crystal & symmetry & case & method & result \\
\hline
Cs2NaBi & Fm-3m & - & HSE06 hybrid DFT & computed VBM–CBM gap 0.00 eV \\
Ge1 O2 & Pnnm & - & r2SCAN+rVV10 & net magnetic moment μ 0.00 μB per atom \\
Au2 Ca1 & Fd-3m & - & DFT (PBE) & ΔH_f -0.63 eV atom⁻¹ \\
Ba1 F6 Ni1 & F-43m & - & a learned potential, on a structure that the potential relaxed and DFT didn't & MLIP-relaxed volume (no DFT relaxation) 15.43 Å^3/atom; E_f (MLIP energy and geometry, not DFT-relaxed) -2.593 eV atom⁻¹; MLP-predicted formation energy with respect to competing phases for a structure relaxed by the MLP only, without DFT 26 meV/atom \\
IrSbTe & P213 & - & HSE06 hybrid DFT & computed VBM–CBM gap 1.22 eV \\
As1 H1 Si1 & P213 & - & r2SCAN meta-GGA & ΔH_f -0.02 eV atom⁻¹ \\
Ag1 F7 Tc1 & P-1 & - & r2SCAN+rVV10 & volumetric mass density 4.16 g/cc; energy relative to competing phases 27 meV/atom; E_coh per atom 3.75 eV atom⁻¹ \\
Ba1 Mn2 O6 Th1 & P4/mmm & - & r2SCAN meta-GGA & volumetric mass density 7.84 g/cc; energy relative to competing phases 53 meV/atom; E_coh per atom 6.05 eV atom⁻¹; D(E_F) 0.12 per eV per atom \\
Mg1 Ru1 Si1 & P4/nmm & - & r2SCAN meta-GGA & ΔH_f -0.51 eV atom⁻¹ \\
La1 N3 W1 & C2/m & - & r2SCAN meta-GGA & volumetric mass density 6.21 g/cc; energy relative to competing phases 100 meV/atom; E_coh per atom 6.37 eV atom⁻¹ \\
F5 Na4 Tl1 & R-3m & - & r2SCAN meta-GGA & electronic part of the relative permittivity at the r²SCAN level 2.87 \\
Cr1 O1 & R-3m & - & HSE06 hybrid DFT & computed lowest direct bandgap 0.68 eV; volumetric mass density 4.95 g/cc \\
B4 Mn2 Ti1 & Immm & - & r2SCAN meta-GGA & volumetric mass density 5.61 g/cc; E_coh per atom 5.84 eV atom⁻¹; D(E_F) 0.265 per eV per atom \\
Fe1 Na1 P1 & P4/nmm & - & r2SCAN meta-GGA & ΔH_f -0.49 eV atom⁻¹ \\
Tl3TiTe5 & P63/mcm & - & HSE06 hybrid DFT & computed VBM–CBM gap 0.00 eV \\
Li8Co3RuO12 & P3m1 & - & r2SCAN+U & net magnetic moment μ 0.04 μB per atom \\
Bi2 I10 Sn3 Sr2 & R3m & - & r2SCAN+rVV10 & volumetric mass density 5.21 g/cc; energy relative to competing phases 27 meV/atom; E_coh per atom 2.93 eV atom⁻¹ \\
Cl6 Mn1 Mo1 & P1 & u: 4.0, double counting: following, kelvin: 600 & PBEsol+DMFT at 600 K with U = 4 eV & magnetic-ion share of the DMFT DOS at the gap edge where that share is smaller (0 if gapless or if a wide band sets the gap) 0.0 % \\
LiMnScS3 & P6322 & - & r2SCAN+rVV10 & ΔH_f -1.68 eV atom⁻¹ \\
EuMg2Sb2 & P-3m1 & - & r2SCAN meta-GGA & volumetric mass density 5.00 g/cc; E_coh per atom 3.06 eV atom⁻¹ \\
Ni3 Si2 Y1 & P6/mmm & - & DFT (PBE) & net magnetic moment μ 0.00 μB per atom \\
Cl4 Fe1 La2 O2 & P-4m2 & - & r2SCAN+rVV10 & largest atomic magnetic moment 3.40 Bohr magnetons; magnetisation μ_0M 0.00 T; min(E_non-FM) − E_FM -32 meV per magnetic atom \\
ordered Ba0.5Sr0.5O & P4/mmm & - & r2SCANh & mean atomic volume 19.3 Å^3/atom \\
Be1 P2 Si1 & I-42d & - & DFT (PBE) & mean atomic volume 16.8 Å^3/atom \\